Calculated properties

formula; functional; E_rel (start = 0) [eV]
SiO2: α-quartz with 1 B, 2 O and 1 H added, structure bd529b; PBEsol; -0.02